Rb2SrSnO4 in No. 82 was studied in r2SCAN shifted to the HSE06 gap, where its direct absorption edge (α = 1 μm⁻¹) equals 4.44 eV, its computed absorption edge offset above Eg equals 0.34 eV, its direct absorption edge (α = 10 μm⁻¹) equals 4.91 eV, its direct optical absorption coefficient α at λ = 589 nm equals 0.00 per μm and its η_max of an ideal 0.5 μm thick solar cell (direct transitions only) equals 0.0 %.

Ag2SeF6 in No. 136 was studied in r2SCAN shifted to the HSE06 gap, where its direct absorption edge (α = 1 μm⁻¹) equals 4.53 eV, its computed absorption edge offset above Eg equals 0.35 eV, its direct absorption edge (α = 10 μm⁻¹) equals 4.56 eV, its direct optical absorption coefficient α at λ = 589 nm equals 0.00 per μm and its η_max of an ideal 0.5 μm thick solar cell (direct transitions only) equals 0.0 %.

Mg2CoF6 in No. 146 was studied in r2SCAN+U shifted to the HSE06 gap, where its direct absorption edge (α = 1 μm⁻¹) equals 6.38 eV, its computed absorption edge offset above Eg equals 1.11 eV, its direct absorption edge (α = 10 μm⁻¹) equals 8.81 eV, its direct optical absorption coefficient α at λ = 589 nm equals 0.00 per μm and its η_max of an ideal 0.5 μm thick solar cell (direct transitions only) equals 0.0 %.

Cs3LaF6 in No. 12 was studied in r2SCAN shifted to the HSE06 gap, where its direct absorption edge (α = 1 μm⁻¹) equals 8.27 eV, its computed absorption edge offset above Eg equals 0.56 eV, its direct absorption edge (α = 10 μm⁻¹) equals 9.13 eV, its direct optical absorption coefficient α at λ = 589 nm equals 0.00 per μm and its η_max of an ideal 0.5 μm thick solar cell (direct transitions only) equals 0.0 %.